First-principles data

Formula & Symmetry & System & Method & Remark & Result \\
\hline
a-In-Zn-O (cation ratio In:Zn = 2:1) & - & In atom (bonded to 6 O; to 5 O without the defect; 2.95 Å from the defect) at an O vacancy (charge +2; the missing O was bonded to 3 In; nearest metals In at 1.9 Å, In at 2.2 Å, In at 2.5 Å, In at 3.0 Å and In at 3.2 Å) & LAK on r²SCAN geometries & such values missed their lab check, which had only other elements; a learned potential made the glass & C_Q(¹¹⁵In) 144 MHz \\
orthorhombic TiSi₂ & Cmcm & Co diffusing by the vacancy mechanism, replacing silicon, paired with a silicon vacancy, with a < c < b & RPBE on r²SCAN geometries & not checked against measurements & solute–vacancy binding energy (positive = attractive) -0.17 eV \\